First-principles data

gaseous InMe2(NEtMe), name: (ethylmethylamido)dimethylindium
functional: ωB97M-V//ωB97X-D3(BJ)
In 5p share of the extra electron's orbital in the relaxed anion: 45 %
In 5s share of the extra electron's orbital in the relaxed anion: 20 %
C 2p share of the extra electron's orbital in the relaxed anion: 9 %
N 2p share of the extra electron's orbital in the relaxed anion: 8 %
H 1s share of the extra electron's orbital in the relaxed anion: 6 %
share of the extra electron's orbital in the relaxed anion that lies outside the free atoms' occupied shells: 9 %

gaseous InBr, name: indium monobromide
functional: ωB97M-V//ωB97X-D3(BJ)
In 5p share of the extra electron's orbital in the relaxed anion: 93 %
root-mean-square radius of the extra electron's orbital in the relaxed anion: 2.7 Å

gaseous InH(NMe2), name: (dimethylamido)hydridoindium
functional: ωB97M-V//ωB97X-D3(BJ)
In 5p share of the extra electron's orbital in the relaxed anion: 44 %
In 5s share of the extra electron's orbital in the relaxed anion: 31 %
H 1s share of the extra electron's orbital in the relaxed anion: 17 %
root-mean-square radius of the extra electron's orbital in the relaxed anion: 2.1 Å